First-principles data

Crystal, Space group, System, Theory, Result
L21 GaMnCo2, -, +1.5% strain applied along the [111] axis, PET-OMat-S (machine-learned potential), "energy relative to the unstrained cell 2.584 meV/atom; uniaxial stress, positive in tension 4.699 GPa"
ZnTi2N MAX phase, -, -1% equibiaxial strain in (0001), PET-MAD-S 1.6 (machine-learned potential), "energy relative to the unstrained cell 2.128 meV/atom; mean in-plane stress, positive in tension -2.608 GPa"
zinc monoxide, -, +1.2% equibiaxial strain in (10-10), r2SCAN+D4, "energy relative to the unstrained cell 1.868 meV/atom; mean in-plane stress, positive in tension 2.218 GPa"
MgTe, F-43m, +0.8% biaxial strain in the (001) plane, MACE-MPA-0+D3(BJ) (machine-learned potential), "energy relative to the unstrained cell 0.415 meV/atom; mean in-plane stress, positive in tension 0.246 GPa"
Al2GaN3, I4/mmm, -0.8% equibiaxial strain in (001), PET-OMAD-S (machine-learned potential), "energy relative to the unstrained cell 1.550 meV/atom; mean in-plane stress, positive in tension -3.682 GPa"
CdI2-type hafnium(IV) selenide, -, +1% strain applied along the [0001] axis, r2SCAN+D3(BJ), "energy relative to the unstrained cell 0.204 meV/atom; uniaxial stress, positive in tension 0.338 GPa"
Cd2OTe, I-42d, -1.5% equibiaxial strain in (001), DFT (r2SCAN), "energy relative to the unstrained cell 1.353 meV/atom; mean in-plane stress, positive in tension -0.623 GPa"
Si3Ge2Sn, I-4m2, "uniaxial strain ∥ [001]: +2.4%, transverse dimensions constant", GFN1-xTB (tight binding), "energy relative to the unstrained cell 4.710 meV/atom; uniaxial stress, positive in tension 2.573 GPa"
2H-carborundum, -, "uniaxial strain ∥ [1-100]: +1.6%, transverse dimensions constant", EDIP (force field), "energy relative to the unstrained cell 3.555 meV/atom; uniaxial stress, positive in tension 6.814 GPa"
AlAg2BS4, I-4, -1.5% equibiaxial strain in (001), DFT-PBEsol, "energy relative to the unstrained cell 2.284 meV/atom; mean in-plane stress, positive in tension -1.371 GPa"
ScMgNO, P4/mmm, -2.4% strain applied along the [001] axis, DFT (LDA), "energy relative to the unstrained cell 7.010 meV/atom; uniaxial stress, positive in tension -9.421 GPa"
AuAlS2, C2/c, "+1.5% biaxial strain in the (001) plane, other dimensions held", PBEsol+D3, "energy relative to the unstrained cell 6.240 meV/atom; mean in-plane stress, positive in tension 3.651 GPa"
KSbS2, C2/c, -1.5% strain applied along the [010] axis, DFT (r2SCAN), "energy relative to the unstrained cell 0.272 meV/atom; uniaxial stress, positive in tension -0.201 GPa"
wurtzite beryllium monoxide, -, +1% strain applied along the [1-100] axis, Tersoff (force field), "energy relative to the unstrained cell 1.010 meV/atom; uniaxial stress, positive in tension 4.392 GPa"
TaNbSi2C4, P3m1, -4.5% biaxial strain in the (10-10) plane, DFT-PBEsol, "energy relative to the unstrained cell 69.93 meV/atom; mean in-plane stress, positive in tension -21.43 GPa"
γ-Ge3N4, Fd-3m, "+2% uniaxial strain along [001], other dimensions held", rMS-RPBEl, "energy relative to the unstrained cell 2.677 meV/atom; uniaxial stress, positive in tension 5.978 GPa"
magnesium metavanadate, C2/m, -1.6% equibiaxial strain in (010), DFT-PBEsol, "energy relative to the unstrained cell 2.090 meV/atom; mean in-plane stress, positive in tension -1.546 GPa"
ordered SnS1.5Te0.5, P-3m1, "(0001) biaxial strain, ε_∥ = +1%, ε_⊥ = 0", SevenNet-0+D3(BJ) (machine-learned potential), "energy relative to the unstrained cell 1.982 meV/atom; mean in-plane stress, positive in tension 1.285 GPa"
gallium mononitride, -, "+6.75% shear, axes [11-20] and [1-100]", Tersoff (force field), energy relative to the unstrained cell 15.05 meV/atom; shear stress 6.231 GPa
MgCu2SiSeTe3, Cm, +0.75% biaxial strain in the (001) plane, BLYP, "energy relative to the unstrained cell 0.557 meV/atom; mean in-plane stress, positive in tension 0.430 GPa"
MgHg2ZnSe4, R3m, +2.4% uniaxial strain along [0001], DFT (LDA), "energy relative to the unstrained cell 2.961 meV/atom; uniaxial stress, positive in tension 1.581 GPa"
NaLa2TaO6, P21/c, "+3% uniaxial strain along [100], other dimensions held", PET-MAD-S 1.6 (machine-learned potential), "energy relative to the unstrained cell 7.138 meV/atom; uniaxial stress, positive in tension 5.475 GPa"
ordered ZnS0.4Se0.2Te0.4, R3m, +1% strain applied along the [1-100] axis, MACE-MPA-0+D3(BJ) (machine-learned potential), "energy relative to the unstrained cell 0.426 meV/atom; uniaxial stress, positive in tension 0.582 GPa"
ordered Ga0.75Al0.25N, P3m1, -1.2% equibiaxial strain in (0001), DFT (LDA), "energy relative to the unstrained cell 4.849 meV/atom; mean in-plane stress, positive in tension -5.766 GPa"
CdAg2GeS4, I-4, +0.75% equibiaxial strain in (001), DFT-PBEsol, "energy relative to the unstrained cell 0.396 meV/atom; mean in-plane stress, positive in tension 0.376 GPa"
AgNaF2, P2_1/m, +2% strain applied along the [100] axis, DFT (LDA), "energy relative to the unstrained cell 1.269 meV/atom; uniaxial stress, positive in tension 1.635 GPa"
stannous iodide, P3m1, "+3.38% shear, axes [0001] and [1-100]", rVV10, energy relative to the unstrained cell 1.200 meV/atom; shear stress 0.274 GPa
Ga2NP, P3m1, +1.2% equibiaxial strain in (10-10), PET-OMat-S (machine-learned potential), "energy relative to the unstrained cell 3.091 meV/atom; mean in-plane stress, positive in tension 2.496 GPa"
CdAg2GeSe3Te, Cm, +0.8% equibiaxial strain in (010), DFT (r2SCAN), "energy relative to the unstrained cell 0.818 meV/atom; mean in-plane stress, positive in tension 0.589 GPa"
ordered Ba0.5Sr0.25Ca0.25S, P2/m, +1.5% strain applied along the [100] axis, PET-OMAD-S (machine-learned potential), "energy relative to the unstrained cell 1.177 meV/atom; uniaxial stress, positive in tension 0.886 GPa"
AlBN2, P3m1, -0.5% equibiaxial strain in (0001), DFT (LDA), "energy relative to the unstrained cell 0.742 meV/atom; mean in-plane stress, positive in tension -3.014 GPa"
ordered Ge0.625Si0.375, Cm, "(010) biaxial strain, ε_∥ = +2%, ε_⊥ = 0", DFT (r2SCAN), "energy relative to the unstrained cell 10.70 meV/atom; mean in-plane stress, positive in tension 3.782 GPa"